Computed values

When a single Ag adatom on graphene under 1.5% of biaxial tension is calculated with r²SCAN+rVV10, the shortest distance to an C atom at the most stable adsorption site is 2.65 Å, the adatom height at the lowest-energy site, relative to the outermost atom of the clean surface is 2.68 Å, the Bader charge at the most stable site is 0.03 e and the unsigned Hirshfeld spin moment of the adatom in its ground-state adsorption site is 0.84 μ_B.